Within r2SCAN, tetragonal HfTiCu (P4/mmm) is found to have a mean net atomic charge of Hf from Bader analysis of 0.29 e, a mean net atomic charge of Ti from Bader analysis of 0.91 e and a mean net atomic charge of Cu from Bader analysis of -1.20 e.
orthorhombic Ti2Ir3Al (Cmmm) was studied in r2SCAN, where its mean net atomic charge of Ti from Bader analysis equals 1.57 e, its mean net atomic charge of Ir from Bader analysis equals -1.76 e and its mean net atomic charge of Al from Bader analysis equals 2.14 e.
α-Sr2GeN2 was studied in r2SCAN, where its mean net atomic charge of Sr from Bader analysis equals 1.46 e, its mean net atomic charge of Ge from Bader analysis equals 0.63 e and its mean net atomic charge of N from Bader analysis equals -1.77 e.
Within r2SCAN, tetragonal TaNi9Ga2 (P4/mmm) is found to have a mean net atomic charge of Ta from Bader analysis of 1.36 e, a mean net atomic charge of Ni from Bader analysis of -0.25 e and a mean net atomic charge of Ga from Bader analysis of 0.45 e.
triclinic C14H15ClO2S (P-1) was studied in r²SCAN+rVV10, where its mean net atomic charge of C from Bader analysis equals 0.06 e, its mean net atomic charge of H from Bader analysis equals 0.04 e, its mean net atomic charge of O from Bader analysis equals -1.24 e, its mean net atomic charge of S from Bader analysis equals 1.36 e and its mean net atomic charge of Cl from Bader analysis equals -0.27 e.
tetragonal ScZrAs (P4/nmm) was studied in r2SCAN, where its mean net atomic charge of Sc from Bader analysis equals 1.46 e, its mean net atomic charge of Zr from Bader analysis equals 0.56 e and its mean net atomic charge of As from Bader analysis equals -2.01 e.
tetragonal W4Ir5Ga (P4/mmm) was studied in r2SCAN, where its mean net atomic charge of W from Bader analysis equals 0.94 e, its mean net atomic charge of Ir from Bader analysis equals -0.90 e and its mean net atomic charge of Ga from Bader analysis equals 0.74 e.
tetragonal Ca4YIn5 (P4/mmm) was studied in r2SCAN, where its mean net atomic charge of Ca from Bader analysis equals 1.31 e, its mean net atomic charge of Y from Bader analysis equals 1.43 e and its mean net atomic charge of In from Bader analysis equals -1.33 e.
Within r²SCAN+rVV10, monoclinic InSb2Se4Cl (C2/m) is found to have a mean net atomic charge of In from Bader analysis of 1.35 e, a mean net atomic charge of Sb from Bader analysis of 1.04 e, a mean net atomic charge of Se from Bader analysis of -0.69 e and a mean net atomic charge of Cl from Bader analysis of -0.69 e.
Within r2SCAN, orthorhombic Y5HfIr6 (Cmmm) is found to have a mean net atomic charge of Y from Bader analysis of 1.69 e, a mean net atomic charge of Hf from Bader analysis of 1.80 e and a mean net atomic charge of Ir from Bader analysis of -1.71 e.
Within r²SCAN+rVV10, triclinic CaPO3F·2H2O (P-1) is found to have a mean net atomic charge of Ca from Bader analysis of 1.67 e, a mean net atomic charge of H from Bader analysis of 0.63 e, a mean net atomic charge of P from Bader analysis of 3.88 e, a mean net atomic charge of O from Bader analysis of -1.44 e and a mean net atomic charge of F from Bader analysis of -0.86 e.
tetragonal MnIn5 (I4/mcm) was studied in r2SCAN, where its mean net atomic charge of Mn from Bader analysis equals 0.26 e and its mean net atomic charge of In from Bader analysis equals -0.05 e.